| Crystal | Symmetry | System | Functional | Result | experiment |
|---|---|---|---|---|---|
| MnAl | Pm-3m | Re replacing Al, 1-in-16 replacement | r2SCAN | cell parameter a 3.036 angstrom; mean distance between the dopant and its 8 nearest neighbours 2.663 angstrom; relative variation of the volume per atom 0.491 % | - |
| Ag3PS4 | Pmn21 | Ga substituting for Ag (site 1 of 2), 1 in 12 | HSE06 | cell parameter a 8.433 angstrom; b-axis lattice constant 6.660 angstrom; lattice constant c 6.439 angstrom; mean distance between the dopant and its 4 nearest neighbours 2.868 angstrom; relative variation of the volume per atom 2.788 % | - |
| Zr3MoC2N2 | Cm | - | r2SCAN | cell parameter a 10.74 angstrom; b-axis lattice constant 3.238 angstrom; lattice constant c 5.588 angstrom; crystallographic density Dx 7.313 g/cc; mean NN distance 2.224 angstrom; conventional unit cell angle β 99.78 ° | - |
| Nb8Ir | I4/mmm | - | r2SCAN | cell parameter a 9.763 angstrom; lattice constant c 3.299 angstrom; crystallographic density Dx 9.882 g/cc; mean NN distance 2.807 angstrom; closest atom–atom distance 2.802 angstrom | - |
| Hf3S5Te | P3m1 | Bi replacing Te, 1-in-4 replacement | r2SCAN+D3(BJ) | cell parameter a 3.657 angstrom; lattice constant c 18.31 angstrom; mean distance between the dopant and its 3 nearest neighbours 3.056 angstrom; relative variation of the volume per atom -0.375 % | - |
| Mo2C | Pnnm | - | r2SCAN | cell parameter a 4.695 angstrom; b-axis lattice constant 5.248 angstrom; lattice constant c 3.018 angstrom; crystallographic density Dx 9.107 g/cc; mean NN distance 2.100 angstrom; closest atom–atom distance 2.100 angstrom | Mo2C (hexagonal close-packed L'3, P63/mmc): density = 9.18 g/cm³ (293 K, experimental) |
| Sc6N5 | C2/m | - | r2SCAN | cell parameter a 5.536 angstrom; b-axis lattice constant 9.571 angstrom; lattice constant c 5.533 angstrom; crystallographic density Dx 4.086 g/cc; mean NN distance 2.183 angstrom; conventional unit cell angle β 109.6 ° | - |
| ordered MgSe0.5Te0.5 | Cm | - | HSE06 | cell parameter a 14.54 angstrom; b-axis lattice constant 4.391 angstrom; lattice constant c 7.602 angstrom | - |
| Ba5GaSi2 | I4/mcm | - | r2SCAN | cell parameter a 8.510 angstrom; lattice constant c 17.18 angstrom | - |
| Y5Ir4In | P4/mmm | - | r2SCAN | cell parameter a 3.354 angstrom; lattice constant c 18.92 angstrom | - |
| MoNi9Ga2 | P4/mmm | - | r2SCAN | cell parameter a 3.561 angstrom; lattice constant c 10.61 angstrom | - |
| YAlN2 | P-4m2 | - | HSE06 | cell parameter a 3.408 angstrom; lattice constant c 4.802 angstrom | - |
| YAu3 | Pmmn | - | PBEsol | cell parameter a 4.969 angstrom; b-axis lattice constant 6.065 angstrom; lattice constant c 5.082 angstrom; crystallographic density Dx 14.74 g/cc; mean NN distance 2.914 angstrom; closest atom–atom distance 2.900 angstrom | - |
| WCl3Br | C2/m | - | rVV10 | cell parameter a 12.03 angstrom; b-axis lattice constant 6.694 angstrom; lattice constant c 8.056 angstrom | - |
| GeSe2 | I-42d | Bi replacing Se, 1-in-32 replacement | HSE06 | cell parameter a 6.005 angstrom; lattice constant c 9.619 angstrom; mean distance between the dopant and its 2 nearest neighbours 2.724 angstrom; relative variation of the volume per atom 0.809 % | - |
| ordered Mg1.875Cd0.125Rh | Imm2 | - | r2SCAN | cell parameter a 8.747 angstrom; b-axis lattice constant 11.72 angstrom; lattice constant c 8.666 angstrom | - |
| Cs4AuHCl2 | P2/m | - | HSE06 | cell parameter a 8.636 angstrom; b-axis lattice constant 4.967 angstrom; lattice constant c 8.633 angstrom | - |
| Hf6Fe5Rh | C2/m | Ta replacing Hf (next to 6 Fe, 6 Hf and 2 Rh), 1-in-12 replacement | PBEsol | cell parameter a 7.647 angstrom; b-axis lattice constant 13.20 angstrom; lattice constant c 4.414 angstrom; mean distance between the dopant and its 14 nearest neighbours 2.858 angstrom; relative variation of the volume per atom -0.537 % | - |
| NaAgV2O4F4 | P2/c | - | HSE06 | cell parameter a 10.43 angstrom; b-axis lattice constant 5.974 angstrom; lattice constant c 4.943 angstrom | - |
| Mo2GeSi3 | P4mm | Pb substituting for Ge, 1 in 4 | r2SCAN | cell parameter a 3.257 angstrom; lattice constant c 8.055 angstrom; mean distance between the dopant and its 10 nearest neighbours 2.776 angstrom; relative variation of the volume per atom 3.261 % | - |
| Zr5Te6 | P-3m1 | Mo substituting for Zr (site 2 of 4), 1 in 15 | r2SCAN | cell parameter a 11.78 angstrom; lattice constant c 7.114 angstrom; mean distance between the dopant and its 6 nearest neighbours 2.858 angstrom; relative variation of the volume per atom -1.118 % | - |
| MnGa | R-3m | Mo replacing Mn (site 1 of 3), 1-in-13 replacement | PBEsol | cell parameter a 12.50 angstrom; lattice constant c 7.604 angstrom; mean distance between the dopant and its 12 nearest neighbours 2.560 angstrom; relative variation of the volume per atom 2.709 % | - |
| PtB | Fmmm | - | r2SCAN | cell parameter a 5.399 angstrom; b-axis lattice constant 5.400 angstrom; lattice constant c 7.522 angstrom; crystallographic density Dx 12.47 g/cc; mean NN distance 1.936 angstrom; avg. distance from Pt to its 4 NNs 2.168 angstrom | PtB (hexagonal, P63/mmc): density = 17.25 g/cm³ (theoretical density from lattice) |
| ordered In0.5Al0.5P0.25Sb0.75 | P1 | Ge replacing Sb (site 2 of 3), 1-in-12 replacement | r2SCAN | cell parameter a 4.331 angstrom; b-axis lattice constant 7.546 angstrom; lattice constant c 7.590 angstrom; mean distance between the dopant and its 4 nearest neighbours 2.544 angstrom; relative variation of the volume per atom -1.398 % | - |